According to GGA-PBEsol, La2SeS3 in Imm2 has an electron effective mass m* of 0.44 m₀.
At the GGA-PBEsol level, NpLi4O5 in I4/m, no. 87 shows a Hill shear modulus of 57.53 GPa, a VRH-averaged elastic modulus E of 141.9 GPa, an elastic tensor component C11 of 146.2 GPa, an elastic tensor component C12 of 46.15 GPa, an elastic tensor component C13 of 55.56 GPa and an elastic tensor component C33 of 201.7 GPa.